According to RPBE, ordered Mg0.75Zn0.25O (#221) has a highest Gamma-point phonon wavenumber of the calculated cell of 493.7 cm^-1 and a MgO–ZnO mixing energy (Fm-3m endmembers as reference) of -8.603 meV atom⁻¹.
At the DFT-PBE level, CsTlI2 (#164) shows a volume of 52.3 Å3/atom.